First-principles data

Compound	Symmetry	Case	Functional	Calculated bandgap energy [eV]
B20 CoSi	P213	+1.5% uniaxial strain along [111]	WC	0.0
Al₂V₆Nb₃Ta	R3m	-	DFT-r2SCAN	0.0
lead(IV) sulfide	Pa3̄	-	LC-ωPBE	5.8
CdSiF6	R-3	-	DFT-HSE06	7.5